Calculated properties

DFT (PBEsol) run on Ba₄SrGe₃ [I4/mcm] finished: ρ = 5.02 g/cc, decomposition energy ΔE_d (compound minus competing phases) = 22 meV atom⁻¹, D(E_F) = 0.22 per eV per atom
r2SCAN meta-GGA run on BaV₂O₆ [C222] finished: ρ = 3.92 g/cc, decomposition energy ΔE_d (compound minus competing phases) = -12 meV atom⁻¹, crystal binding energy relative to isolated atoms = 6.00 eV atom⁻¹
r2SCAN meta-GGA run on CsRb2Bi2Nb3O12 [R32] finished: ρ = 4.99 g/cc, decomposition energy ΔE_d (compound minus competing phases) = 84 meV atom⁻¹, crystal binding energy relative to isolated atoms = 5.29 eV atom⁻¹
r²SCAN+U run on CuMg4O5 [P1] finished: ρ = 4.28 g/cc, decomposition energy ΔE_d (compound minus competing phases) = 36 meV atom⁻¹
r²SCAN+D4 run on LiTa₄Se₈ [C2/m], no spin finished: ρ = 8.21 g/cc, D(E_F) = 0.334 per eV per atom
r2SCAN meta-GGA run on Mo5CuZn3Al11 [C2] finished: ρ = 5.92 g/cc, crystal binding energy relative to isolated atoms = 4.12 eV atom⁻¹, D(E_F) = 0.049 per eV per atom
r2SCAN meta-GGA run on Fe₁₂B₄As₃ [P4₂/mmc] finished: ρ = 7.48 g/cc, decomposition energy ΔE_d (compound minus competing phases) = 79 meV atom⁻¹, crystal binding energy relative to isolated atoms = 4.81 eV atom⁻¹, D(E_F) = 0.44 per eV per atom
r2SCAN meta-GGA run on Ti₈Ge₃N₆ [P-6m2] finished: ρ = 5.81 g/cc, decomposition energy ΔE_d (compound minus competing phases) = 38 meV atom⁻¹, crystal binding energy relative to isolated atoms = 6.07 eV atom⁻¹, D(E_F) = 0.44 per eV per atom